Within r2SCAN+U, Na3Ca2MoO6 (space group C2/m) is found to have an absolute value of the nuclear quadrupole coupling constant of molybdenum of 2.46 MHz and a highest Mo NQR frequency of 0.737 MHz.